First-principles data

Q: What does rev-vdW-DF2 give for the reaction Co(cyclo[CCHCHCHCH])* → Co* + cyclo[CCHCHCHCH]* on Co/Si-terminated CoSi2(110) (remark: the saddle has no imaginary mode on a rigid slab)?
A: The stretched Co-C bond length in the TS geometry (bond breaking) is 3.23 Å, the net Bader charge of the adsorbate at the transition state is -1.46 e and the ΔZPE‡ (forward) is -0.02 eV.

Q: What does rev-vdW-DF2 give for Co(CH2CHCH2)(CO)3* → Co(CH2CHCH2)(CO)2* + CO* over CoSi(100) terminated by Co and Si, H precoverage 15.4 nm⁻² (1.56 nm² cell)?
A: The stretched Co-C bond length in the TS geometry (bond breaking) is 3.16 Å, the magnitude of the imaginary vibrational wavenumber at the saddle point, slab kept rigid is 41 1/cm, the net Bader charge of the adsorbate at the transition state is -0.27 e and the ΔZPE‡ (forward) is 0.01 eV.